Calculated properties

- CuFSSr (space group P4/nmm, tetragonal): r2SCAN+rVV10 heat of formation -2.34 eV/atom
- R-3 NaBiO3(0001) on P-3m1 CaMg2N2(0001): r2SCAN+rVV10 with HSE06 band edges valence band offset E_v(NaBiO3) − E_v(CaMg2N2) -2.83 eV, conduction band offset E_c(NaBiO3) − E_c(CaMg2N2) -3.50 eV
- bcc W(100)/tetragonal Ba4As2O(001) interface: r2SCAN+rVV10 shortest nearest-neighbour distance across the interface 2.60 angstrom, interface dipole barrier 1.98 eV
- cubic ScAs(100)/orthorhombic TiP2S6(100) interface: r2SCAN+rVV10 (remark: this method failed a lab check: work of separation) work of separation 0.271 J/m²
- tetragonal SrHBr(001)/orthorhombic RuAs2(101) interface: r2SCAN+rVV10 work of separation 0.477 J/m², shortest nearest-neighbour distance across the interface 2.76 angstrom, interface dipole barrier -0.542 eV
- cubic Y2O3(110)/cubic HfO2(110) interface: r2SCAN+rVV10 work of separation 3.32 J/m², shortest nearest-neighbour distance across the interface 2.08 angstrom, interface dipole barrier -1.29 eV
- strontium disilicide (space group P4332, cubic): DFT-r2SCAN modulus of rigidity (G) 35 GPa, Young's modulus E 89 GPa
- c-BN(100)/monoclinic In2Ge2O7(010) interface: r2SCAN+rVV10 work of separation 2.38 J/m², shortest nearest-neighbour distance across the interface 1.39 angstrom, interface dipole barrier 0.456 eV
- Ir(111) on YAlO3(100) (orthorhombic perovskite structure): r2SCAN+rVV10 with HSE06 band edges electron injection barrier 3.80 eV
- Al0.25Ga0.75As0.625P0.375/Al0.375Ga0.625P on Al0.375Ga0.625P(001): HSE06+SOC conduction band offset E_c(Al0.375Ga0.625P) − E_c(Al0.25Ga0.75As0.625P0.375) -0.0958 eV, valence band offset E_v(Al0.25Ga0.75As0.625P0.375) − E_v(Al0.375Ga0.625P) 0.556 eV, theoretical bandgap of Al0.25Ga0.75As0.625P0.375 1.78 eV, theoretical bandgap of Al0.375Ga0.625P 2.24 eV
- Fm-3m Ir(110) on P42/mnm SnO2(100): r2SCAN+rVV10 (remark: this method failed a lab check: work of separation) work of separation 2.36 J/m²
- monolayer SnS2 on Au(111): r2SCAN+rVV10 work of adhesion W_adh for rigid separation 0.582 J/m², equilibrium interlayer distance d_eq 2.57 angstrom, WF of the contact 5.27 eV, sheet-induced vacuum level shift -0.138 eV
- Pm-3m LaAlO3(110) on P21/m Bi2In4S9(101), fit 3: r2SCAN+rVV10 with HSE06 band edges valence band offset E_v(LaAlO3) − E_v(Bi2In4S9) -1.01 eV, conduction band offset E_c(LaAlO3) − E_c(Bi2In4S9) 1.56 eV
- VSi2 on AlSb(001): DFT-r2SCAN specific interfacial energy 1.79 J/m²
- cubic NaCl(100)/orthorhombic SrZrO3(010) junction: r2SCAN+rVV10 with HSE06 band edges valence band offset E_v(NaCl) − E_v(SrZrO3) -0.404 eV, conduction band offset E_c(NaCl) − E_c(SrZrO3) 0.978 eV
- cubic SiGe(110)/tetragonal ZnSiAs2(110) interface: r2SCAN+rVV10 work of separation 2.36 J/m², shortest nearest-neighbour distance across the interface 2.36 angstrom, interface dipole barrier 0.348 eV
- cubic InP(110)/tetragonal HfO2(100) interface: r2SCAN+rVV10 work of separation 0.630 J/m², shortest nearest-neighbour distance across the interface 2.07 angstrom, interface dipole barrier 1.49 eV
- cubic Bi4Si3O12(110)/orthorhombic LaYO3(100) junction: r2SCAN+rVV10 with HSE06 band edges valence band offset E_v(Bi4Si3O12) − E_v(LaYO3) 0.0882 eV, conduction band offset E_c(Bi4Si3O12) − E_c(LaYO3) -1.43 eV
- fcc Ag(111)/pyrochlore Ca2Nb2O7(110) interface: r2SCAN+rVV10 with HSE06 band edges (remark: this method failed a lab check: a barrier's change between two metals on one substrate) electron injection barrier 0.963 eV, hole injection barrier 1.96 eV
- zinc-blende ZnTe(110)/orthorhombic PbO(100) junction: r2SCAN+rVV10 with HSE06 band edges valence band offset E_v(ZnTe) − E_v(PbO) 0.185 eV, conduction band offset E_c(ZnTe) − E_c(PbO) -0.681 eV
- tetragonal CuGaS2(101)/α-Ge3N4(10-10) junction: r2SCAN+rVV10 with HSE06 band edges valence band offset E_v(CuGaS2) − E_v(Ge3N4) 0.0689 eV, conduction band offset E_c(CuGaS2) − E_c(Ge3N4) -1.57 eV
- hexagonal Laves phase Be2V, (11-20) facet: DFT-r2SCAN electron work function 4.89 eV
- hexagonal NbSe2(0001)/trigonal CaZn2P2(0001) interface: r2SCAN+rVV10 (remark: this method failed a lab check: work of separation) work of separation 0.546 J/m²
- fluorite-type RaF2(110)/cubic BaSe(100) interface: r2SCAN+rVV10 work of separation 0.401 J/m², shortest nearest-neighbour distance across the interface 2.58 angstrom, interface dipole barrier -0.387 eV